Simulation summary

Pb2Bi2AsPO10 [P1] by BLYP (remark: doubtful: it includes the strain energy of another functional's geometry) => ΔH_mix relative to PbBiPO5 (P-1) and PbBiAsO5 (P-1) 3.878 meV/atom
CoCu8 [I4/mmm], (001)-oriented surface, film 5.3 angstroms in thickness by HSE06 => net magnetic moment μ 0.19 μ_B/atom
Ru2Ir2CuAl3 [R-3m], (11-20)-oriented surface, film 10.5 angstroms in thickness by r2SCAN => specific surface energy 2.44 J/m²
CrGa3 [P42/mnm], neutral vacancy on the gallium sublattice (2-fold site), Ga-rich limit, 32-atom supercell by LDA (remark: doubtful: it includes the strain energy of another functional's geometry) => defect formation energy 2.51 eV
SnGe11 [Pm] by r2SCAN => cell length a 7.051 Å, b lattice parameter 4.069 Å, unit-cell parameter c 9.967 Å
ZrSSe [P63mc], bismuth substitutional on sulfur, 1 of 8 replaced by rVV10 (remark: doubtful) => total spin moment m_s of the cell 0.444 μB, maximum site-projected spin moment 0.137 μB
Ti4SbN2S [P-6m2] by PET-MAD-S 1.6 (machine-learned potential) => lowest q = 0 optical phonon frequency ν_opt (minus sign if imaginary) 90.84 cm^-1
CoPt5 [P4/mmm], (110)-oriented surface, film 7.7 angstroms in thickness by EAM (force field) => specific surface energy 2.30 J/m²
VIr5 [Cmmm], (100)-oriented surface, film 5.7 angstroms in thickness by HSE06 (remark: doubtful: it includes the strain energy of another functional's geometry) => specific surface energy 3.63 J/m²
In3As2Sb [Cmc21], (110)-oriented surface, film 13.0 angstroms in thickness by r2SCAN => electron affinity 4.07 eV
In5Al2PAs6 [Imm2], hafnium substitutional on indium (site 2 of 5), 1 of 10 replaced by r2SCAN => calculated largest gap near E_F 0.999 eV, calculated HOMO-LUMO energy gap ΔE_HL 0.000 eV
MnRu15Si8 [Cm] by MS-PBEl => electronic DOS in a window of about ±0.4 eV centered on the Fermi energy 0.706 states/eV per atom, spin polarization ratio near the Fermi energy -1.14 %, maximum site-projected spin moment 2.954 μB
Na6OTe2 [P-3m1] by MACE-MPA-0 (machine-learned potential) => B_0 26 GPa
MgAl2Se4 [R-3m] by MACE-MPA-0+D3(BJ) (machine-learned potential) => formation energy per atom -0.97 eV per atom
Ca3BPO3 [P63/mmc], Al substituting for B, 1 in 6 by AM05 (remark: doubtful: it includes the strain energy of another functional's geometry) => substitutional energy 1.95 eV
MgCr2O4 [Cmcm] by PBEsol+DMFT (remark: not the ground state) => largest persistent d-electron local moment in the paramagnet 2.895 μB, highest instantaneous on-site magnetic moment of the d electrons 3.038 μB
WNi2, thin film exposing the (110) face, around 11 Å thick, {111} surface in the parent cubic setting, substitutional Co on the outermost Ni sites by HSE06 (remark: doubtful) => WF 5.02 eV
Pb4MgSe4S [I4] by r2SCAN => ρ_calc 7.247 g/cm3, mean distance to the closest neighbouring atom 2.780 Å, cell length a 9.457 Å, unit-cell parameter c 6.154 Å, mean nearest-neighbour (NN) distance of sulfur for a coordination number of 6 2.976 Å, mean nearest-neighbour (NN) distance of selenium for a coordination number of 6 3.043 Å
V3Al [P4/mmm], (110)-oriented surface, film 4.3 angstroms in thickness by HSE06 => electronic DOS in a window of about ±0.2 eV centered on the Fermi energy 0.743 states/eV per atom
orthorhombic LaGaO3, praseodymium substitutional on lanthanum, 1 of 8 replaced by HSE06 => calculated HOMO-LUMO energy gap ΔE_HL 4.986 eV, total spin moment m_s of the cell 2 μB, maximum site-projected spin moment 1.899 μB
Ga5Al2PAs6 [I-4m2], antimony substitutional on arsenic (site 2 of 3), 1 of 12 replaced by MACE-MPA-0 (machine-learned potential) => substitutional energy 0.59 eV
VPt4Pd2 [C2/m], (001)-oriented surface, film 12.2 angstroms in thickness by HSE06 => WF 5.19 eV
MgCdHgTe3 [Cm], (010)-oriented surface, film 4.6 angstroms in thickness by PBEsol => electron affinity 3.46 eV
Zn4P6N12O [I-43m], antimony substitutional on zinc, 1 of 8 replaced by GAM => total spin moment m_s of the cell 0.999 μB, maximum site-projected spin moment 0.298 μB
La2Rh3Al [R-3m], neutral H interstitial, 24-atom cell, from the pure elements by OFR2 (remark: doubtful: it includes the strain energy of another functional's geometry) => defect formation energy -0.17 eV
In8P6AsSb [Pm] by r2SCAN => cell length a 7.363 Å, b lattice parameter 4.252 Å, unit-cell parameter c 14.11 Å
ScAg2Sb [P4/mmm], neutral Sb vacancy, 32-atom cell, from the pure elements by HSE06 (remark: doubtful: it includes the strain energy of another functional's geometry) => defect formation energy 2.69 eV
RhPt4Al5 [P4/m], neutral Al vacancy (8-fold site), 30-atom cell, from the pure elements by r2SCAN => defect formation energy 1.37 eV
ordered WS1.5Se0.5 [Imm2], neutral vacancy on the sulfur sublattice (site 1 of 3), periodic cell with 24 atoms by r²SCAN+rVV10 => calculated largest gap near E_F 0.416 eV, calculated HOMO-LUMO energy gap ΔE_HL 0.416 eV
Au3NbTe4 [P-43m], lead substitutional on gold, 1 of 12 replaced by r2SCAN => substitutional energy 1.50 eV
CrAu8 [I4/mmm] by PBEsol+DMFT => largest persistent d-electron local moment in the paramagnet 4.479 μB, highest instantaneous on-site magnetic moment of the d electrons 4.540 μB
M-YNbO4, bismuth substitutional on niobium, 1 of 4 replaced by SevenNet-0+D3(BJ) (machine-learned potential) => substitutional energy 6.55 eV